amorphous SiO2 with 4.1 OH per nm², MoCl5 adsorbed on a full inhibitor layer of (3-aminopropyl)triethoxysilane (bound by APTES + H* → SiC7H18NO2* + C2H6O; 1.4 per nm²), 1.45 nm² cell / optB88-vdW//r2SCAN+rVV10 (remark: not checked against measurements; one patch of a glass that a learned potential made; the slab has a lower form) / molecular E_ads, negative for exothermic adsorption -0.87 eV
bare W(110) slab, HfCl4 adsorbed on a full inhibitor layer of 1-hexyne (bound by BuCCH → C6H9* + ½ H2; 5.4 per nm²), 1.48 nm² periodic slab model / optB88-vdW//r2SCAN+rVV10 (remark: not checked against measurements) / molecular E_ads, negative for exothermic adsorption -0.56 eV